DFT results

Crystal	Space group	Case	Method	Remark	Result
BN	F-43m, no. 216	Ni(i), charge state +2, 2 unpaired electrons, free-carrier scattering neglected	r²SCAN + T-matrix and Boltzmann transport	this method missed its lab check on dopants that give free carriers; the defect's scattering is probably a little low; leaves out scattering by the defect's spin or reorientation; rough, as it's largely extrapolated to long waves; rough, as a distortion around the defect is nearly unstable	lattice part of the thermal conductivity at 300 K with 1 × 10²¹ defects per cm³ 71.7 W/m·K
layer of N atoms adsorbed on Sc/Si-terminated ScSi(010) (lattice constants c < a < b)	-	slab area 1.16 × 10⁻¹⁴ cm² per cell	rev-vdW-DF2	-	work function at a coverage of 0.9 per nm² 3.11 eV; mean atoms-in-molecules (Bader) net charge per adsorbate at 0.9 per square nanometre -1.91 e
Si	Fd-3m, no. 227	ordered alloy with boron at a site fraction x = 1/32 on the silicon sublattice, neutral Si31B supercell, space group I-43m, (111)[11-2] shear, all other stress components relaxed	r2SCAN	-	length of the most stretched Si–Si bond at 0% shear strain 2.371 Å; length of the most stretched Si–Si bond at 1.4% shear strain 2.372 Å; length of the most stretched Si–Si bond at 3.5% shear strain 2.376 Å; length of the most stretched Si–Si bond at 7% shear strain 2.384 Å; length of the most stretched Si–Si bond at 10.5% shear strain 2.393 Å; length of the most stretched Si–Si bond at 14% shear strain 2.405 Å
substitutional defect (CO)_S in an unsupported 2H-MoS2 monolayer	-	-	rev-vdW-DF2	such values missed their lab check	(+1/0) CTL above the VBM -0.15 eV; (+1/0) CTL below the CBM 1.87 eV; Fermi-level position of the +1/0 charge-state transition, with the vacuum level as zero -6.31 eV; (0/−1) CTL above the VBM 1.10 eV; (0/−1) CTL below the CBM 0.63 eV; Fermi-level position of the 0/-1 charge-state transition, with the vacuum level as zero -5.06 eV
a-In2O3:H_i	-	mean over samples	HISS	a learned potential made the glass; not checked against measurements	thermodynamic transition level (+1/-1) below EC (most favorable site per charge state, only hydride configurations at q = -1) -1.00 eV
gas-phase reaction SiMe3I → SiMe3 + I	-	-	CCSD(T)//PBE0-D3(BJ)	-	BDE at 298 K 339.7 kJ/mol
AlN(10-10), with one OH on each top Al and one H on each top N, after replacing 6.5 OH per nm² by Cl	-	reaction OH(surface) + 1/2 Cl2(g) → Cl(surface) + 1/2 O2(g) + 1/2 H2(g), periodic surface cell, 0.93 nm² in area	r²SCAN+rVV10	not checked against measurements; the starting surface has a lower form	mean ΔE_rxn from zero up to this coverage 1.49 eV
amorphous multicomponent oxide with In, Ga and Zn cations in a mole ratio of 3:1:1	-	O atom (bonded to 3 In; 3.33 Å from the defect) at interstitial H (charge -1; as H on metal; nearest metals Zn at 1.7 Å, In at 1.9 Å, In at 3.0 Å, In at 3.3 Å and Ga at 3.4 Å)	HSE06 on r²SCAN geometries	such values missed their lab check; a learned potential made the glass; usually not the lowest form at this charge	¹⁷O QCC (C_Q) 6.01 MHz